rhombohedral Al2Ga5P3Sb4 (R3m) by PET-OMAD-S (machine-learned potential) => K0 59 GPa
Cd2ZnTe3 (P3m1) by r2SCAN meta-GGA (remark: without LO-TO splitting) => maximum zone-center phonon frequency (no LO-TO splitting) 178 cm-1
magnesium oxide, +2% uniaxial strain along [001], other dimensions held by PET-OMAD-S (machine-learned potential) => E(ε) − E(0) 3.205 meV atom⁻¹, uniaxial stress (tension positive) 5.204 GPa
orthorhombic C4MoTa3 (Pmmm) by r2SCAN+SOC => D(E) averaged from about 0.2 eV below to about 0.2 eV above EF 0.384 states/eV per atom
K4CdAsP (R3m) by PET-OMAD-S (machine-learned potential) => Hill shear modulus 7.58 GPa, modulus of elasticity (Hill average) 19.61 GPa, maximum zone-centre vibrational frequency of the computational cell 333.4 cm-1, energy relative to the composition-weighted average of K4CdAs2 and K4CdP2 in their R-3m forms 0.924 meV atom⁻¹, Poisson's ratio (Voigt–Reuss–Hill average) 0.294, longitudinal acoustic velocity (polycrystalline average) 3.252 km s⁻¹
tetragonal InTiZr (I4mm) by PBEsol+SOC => D(E) averaged from about 0.2 eV below to about 0.2 eV above EF 0.707 states/eV per atom, average electron speed at the Fermi level 3.115 10⁵ m/s
trigonal As2CaLaNi2 (P-3m1) by SevenNet-0 (machine-learned potential) => atomic volume 20 A^3/atom
CsCa4As3 (P4/mmm) by TPSS => theoretical smallest direct gap 0.822 eV